PBE predicts that NaCl-type rhodium monohydride has an average volume per atom of 8.3 Å³ per atom.
HSEsol gives Rb₂PdCl₅ in I4/mmm a formation energy per atom of -1.41 eV atom⁻¹.